Simulation summary

Formula & Space group & Case & Theory & Distance between B and its nearest neighbor S in the +1 charge state [Å] & off-center distance of the B dopant, charge state +1 [Å] \\
\hline
zinc blende cadmium sulfide & F$\bar{4}$3m & boron replacing cadmium (BCd) & HSE & 2.01 & 0.02 \\